[r2SCAN] R-phase TiNi in P-3, trigonal, -2% biaxial strain in the (0001) plane: density of electronic states g(E) within roughly 0.4 eV on either side of the Fermi level = 1.024 states/eV per atom, strain energy = 5.779 meV/atom, average of the two in-plane principal stresses (tension taken as positive) = -3.632 GPa
[PET-OMat-S (machine-learned potential)] MnAuS2 in P2/c, monoclinic: minimum optical phonon frequency ω_min at the Γ point (imaginary modes negative) = 50.00 cm^-1